Computed values

Within PBEsol, Sc₂PdCu₂ (I4/mmm) (remark: without LO-TO splitting) is found to have a top optical phonon of 280 cm-1.

Within OFR2, TiVB4 (P6/mmm) (1 + 1 superlattice) is found to have a volume of 8.1 Å³/atom.

Ca₂NI (P6₃/mmc) ((101̄0) plane strained biaxially by +3%, remaining dimensions unchanged) was studied in r²SCAN, where its lowest optical phonon at the zone centre (negative if imaginary) equals 44.56 cm⁻¹, its mean electronic relative permittivity equals 5.051 and its long-wavelength refractive index (mean over directions) equals 2.248.

Sr₂RuGa (R3m) (3 GPa) was studied in PBEsol, where its volume equals 28.5 Å³/atom.

Within PET-OMat-S (machine-learned potential), Pt₂Cd₃ (P3̄m1) is found to have an elastic constant C44 of 23.21 GPa, a Poisson's ratio (Hill average) of 0.380, a longitudinal speed of sound in a polycrystal of 3.400 km/s, a transverse speed of sound in a polycrystal of 1.497 km/s and an elastic Debye temperature of 183.8 K.

Within WC, gray tin (Sn) is found to have a density of states within about 0.2 eV of the Fermi level of 0.083 states/eV per atom.

Within r²SCAN, Ag₅Sn (C2) is found to have a density of states within about 0.2 eV of the Fermi level of 0.276 states/eV per atom.

Mg₃Zn₃SnO₈ (C2/m) was studied in optB88-vdW, where its theoretical band gap equals 1.92 eV.